Calculated properties

Within r²SCAN+rVV10, LaAs₂ (P1, triclinic) is found to have a theoretical VBM–CBM gap of 0.93 eV.

Bi₂ICl (C2/m, monoclinic) was studied in HSE06, where its theoretical VBM–CBM gap equals 1.24 eV.